Task: estimate the WC result for the (110) surface plane of Heusler GaCu2Sc (#225) (8.6 Å thick film).
Answer: E_vac − EF 3.55 eV

Task: estimate the HSE06 hybrid DFT result for C substituting for N (next to 1 Ga and 3 In) in InGaNAs (Cm) (1 in 8).
Answer: electronic DOS in a window of about ±0.4 eV centered on the Fermi energy 0.119 states/eV per atom